First-principles data

Crystal; Symmetry; System; Theory; Remark; Result
Mo4W5; C2/m; -1% biaxial strain in the (001) plane; PET-MAD-S 1.6 (machine-learned potential); -; "E(ε) − E(0) 4.043 meV per atom; average in-plane normal stress (+ tensile, − compressive) -4.090 GPa"
CrCoPt6; P4mm; -2% biaxial strain in the (001) plane; r²SCAN; doubtful; E(ε) − E(0) 13.27 meV per atom
rock-salt baria; No. 225; +1.5% shear strain between [001] and [110]; MACE-MPA-0+D3(BJ) (machine-learned potential); -; "E(ε) − E(0) 0.475 meV per atom; shear component of the stress tensor 0.475 GPa"
tetragonal ZrHf4Co; No. 123; -2.4% uniaxial strain along [001]; GGA-PBEsol; doubtful; E(ε) − E(0) 3.069 meV per atom
tetragonal Fe5PtCoNi3; No. 99; -0.8% biaxial strain in the (001) plane; MACE-MPA-0 (machine-learned potential); -; "E(ε) − E(0) 0.786 meV per atom; average in-plane normal stress (+ tensile, − compressive) -1.335 GPa"
stannite Cu2HgSnS4; -; -1.5% uniaxial strain along [100]; PET-OMAD-S (machine-learned potential); -; "E(ε) − E(0) 0.480 meV per atom; axial stress under uniaxial loading (tensile positive) -0.484 GPa"
cubic SrPbGe2O6; No. 225; -1.5% uniaxial strain along [111]; vdW-DF3-opt2; -; "E(ε) − E(0) 2.861 meV per atom; axial stress under uniaxial loading (tensile positive) -5.233 GPa"
rhombohedral Tl4SnSe8; No. 160; -0.75% uniaxial strain along [0001]; GGA-PBEsol; -; "E(ε) − E(0) 0.216 meV per atom; axial stress under uniaxial loading (tensile positive) -0.313 GPa"
rhombohedral KBa2O6I; No. 148; +1.6% uniaxial strain along [11-20]; SevenNet-l3i5 (machine-learned potential); doubtful: the cells may differ in a second way, such as a distortion that only some of them made, so their differences needn't come from the stated change; "E(ε) − E(0) -0.033 meV per atom; axial stress under uniaxial loading (tensile positive) 0.677 GPa"
TiNi2Si6; Immm; +2% biaxial strain in the (010) plane; MACE-MPA-0 (machine-learned potential); -; "E(ε) − E(0) 4.296 meV per atom; average in-plane normal stress (+ tensile, − compressive) 2.418 GPa"
monoclinic W2Ru3Ni; No. 8; -1.2% biaxial strain in the (100) plane; PET-MAD-S 1.6 (machine-learned potential); -; "E(ε) − E(0) 4.879 meV per atom; average in-plane normal stress (+ tensile, − compressive) -4.198 GPa"
orthorhombic NbW3Mo; No. 42; +1% uniaxial strain along [010]; GGA-PBEsol; doubtful; E(ε) − E(0) 1.520 meV per atom
TlSe-type InGaTe2; I4/mcm; +2% uniaxial strain along [100]; TM; -; "E(ε) − E(0) 0.965 meV per atom; axial stress under uniaxial loading (tensile positive) 0.581 GPa"
C16 Al2Cu; -; -1.5% uniaxial strain along [100]; PET-OMAD-S (machine-learned potential); -; "E(ε) − E(0) 1.003 meV per atom; axial stress under uniaxial loading (tensile positive) -1.467 GPa"
monoclinic MgZn2InGaO6; No. 6; +1.5% biaxial strain in the (001) plane; PET-OMat-S (machine-learned potential); -; "E(ε) − E(0) 4.471 meV per atom; average in-plane normal stress (+ tensile, − compressive) 3.782 GPa"
austenite (elemental iron); -; -1.5% uniaxial strain along [110]; MEAM (force field); -; "E(ε) − E(0) -13.52 meV per atom; axial stress under uniaxial loading (tensile positive) 1.984 GPa"
monoclinic In2Ga4Te3S3; No. 8; +6.75% shear strain between [010] and [001]; MACE-MPA-0+D3(BJ) (machine-learned potential); -; "E(ε) − E(0) 2.556 meV per atom; shear component of the stress tensor 0.462 GPa"
trigonal tellurium; No. 152; +1.2% uniaxial strain along [0001]; TPSSh; -; "E(ε) − E(0) 0.641 meV per atom; axial stress under uniaxial loading (tensile positive) 0.469 GPa"
cubic AuRh7; No. 225; +2.4% uniaxial strain along [110]; SevenNet-0 (machine-learned potential); -; "E(ε) − E(0) 3.917 meV per atom; axial stress under uniaxial loading (tensile positive) 3.314 GPa"
Zr2TiS3Se3; R3; -1% uniaxial strain along [11-20]; r2SCAN+D3(BJ); -; "E(ε) − E(0) 0.953 meV per atom; axial stress under uniaxial loading (tensile positive) -1.245 GPa"
tetragonal CaPt2AlSn; No. 129; +2% uniaxial strain along [110]; CHGNet 0.3.0 (machine-learned potential); -; "E(ε) − E(0) 0.306 meV per atom; axial stress under uniaxial loading (tensile positive) 0.279 GPa"
orthorhombic Ta7V; No. 47; +1.6% biaxial strain in the (100) plane; PET-OMat-S (machine-learned potential); -; "E(ε) − E(0) 4.685 meV per atom; average in-plane normal stress (+ tensile, − compressive) 2.545 GPa"
orthorhombic In4P2BiSb; No. 25; -0.5% uniaxial strain along [100]; PBEsol+D3(BJ); -; "E(ε) − E(0) 0.160 meV per atom; axial stress under uniaxial loading (tensile positive) -0.343 GPa"
trigonal Ba3SrNb2O9; No. 164; +2.4% uniaxial strain along [11-20], other dimensions held; GGA-PBEsol; -; "E(ε) − E(0) 4.761 meV per atom; axial stress under uniaxial loading (tensile positive) 4.366 GPa"
In6WO12; R-3; +2.4% biaxial strain in the (10-10) plane, other dimensions held; HSE; doubtful: two programs disagree under PBEsol; E(ε) − E(0) 15.86 meV per atom
orthorhombic hafnium trisulphide; No. 63; +2% biaxial strain in the (010) plane; r2SCAN+D3(BJ); -; "E(ε) − E(0) 7.598 meV per atom; average in-plane normal stress (+ tensile, − compressive) 2.958 GPa"
cubic NbRuFeIn; No. 216; -1.5% biaxial strain in the (001) plane; MACE-MPA-0 (machine-learned potential); -; "E(ε) − E(0) 6.269 meV per atom; average in-plane normal stress (+ tensile, − compressive) -4.260 GPa"
semseyite (Pb9Sb8S21); -; +1.12% shear strain between [100] and [010]; PET-OMat-S (machine-learned potential); -; "E(ε) − E(0) 0.190 meV per atom; shear component of the stress tensor 0.196 GPa"
In9GaPb2; P4/mmm; +1.5% biaxial strain in the (010) plane; PET-OMat-S (machine-learned potential); -; "E(ε) − E(0) -0.383 meV per atom; average in-plane normal stress (+ tensile, − compressive) -0.103 GPa"
trigonal W3S2Se4; No. 156; +1% uniaxial strain along [11-20]; r2SCAN+rVV10; -; "E(ε) − E(0) 1.229 meV per atom; axial stress under uniaxial loading (tensile positive) 1.958 GPa"
InGa4N2As3; R3m; -1.2% uniaxial strain along [11-20]; PET-MAD-S 1.6 (machine-learned potential); -; "E(ε) − E(0) 0.662 meV per atom; axial stress under uniaxial loading (tensile positive) -0.905 GPa"
TaNbMo2; Pmmm; -3% biaxial strain in the (010) plane; MACE-MPA-0 (machine-learned potential); -; "E(ε) − E(0) 34.02 meV per atom; average in-plane normal stress (+ tensile, − compressive) -11.47 GPa"